Computed values

| formula | space group | theory | result | experimental value |
|---|---|---|---|---|
| AgZnInSe3 | #8 | r2SCAN | volume 26.2 Å³ per atom | - |
| Nb2O5 | #5 | DD-RSH-CAM with spin-orbit coupling | calculated band gap 3.85 eV | Nb2O5 (phase not stated): band gap = 3.4 eV (approximate) |